DFT results

manganese gallium ruthenium oxide (MnGaRuO6) in #102 by r²SCAN+U → average Bader volume of Mn 6.7 Å^3, average Bader volume of Ga 6.8 Å^3, average Bader volume of Ru 9.7 Å^3, average Bader volume of O 11.1 Å^3